rev-vdW-DF2 run on CHCN adsorbate on Co(0001) finished: closest C(ads)–Co(surf) contact = 1.95 Å, closest N(ads)–Co(surf) contact = 1.94 Å, intramolecular C–H bond length of the adsorbed species = 1.10 Å, r(C–C) within the adsorbate = 1.39 Å, intramolecular C–N bond length of the adsorbed species = 1.29 Å